{"formula": "5-layer stack of InSe in AbbA CaaC AbbA CaaC AbbA stacking", "case": "sites labeled bottom to top, uppercase for anions and lowercase for cations", "xc": "rev-vdW-DF2 with spin-orbit coupling", "remark": "not checked against measurements", "difference in mean electrostatic potential at the atomic sites (layer 2 minus layer 1, counted from the bottom) [mV]": 32.0, "difference in mean electrostatic potential at the atomic sites (layer 3 minus layer 2, counted from the bottom) [mV]": -9.4, "difference in mean electrostatic potential at the atomic sites (layer 4 minus layer 3, counted from the bottom) [mV]": 9.4, "difference in mean electrostatic potential at the atomic sites (layer 5 minus layer 4, counted from the bottom) [mV]": -32.0}